DFT results

When the band of the Si-O stretch of OH bonded to Si (mixed with the bend of OH bonded to Si; the lower in wavenumber of 2 such; one mode per cell) at the reacting site before the step O-HfCl2(OH)* + H2O → O-HfCl(OH)2* + HCl (earlier: HfCl4 binds at O-H and loses Cl as HCl, then H2O replaces the grafted group's Cl with OH, releasing HCl) on α-cristobalite SiO₂(101) slab bearing 4.9 single silanols (≡Si-OH) per square nanometer of surface (1.6 nm² supercell) is calculated with rev-vdW-DF2, the average length of the bonds undergoing the stretching vibration is 1.628 angstrom.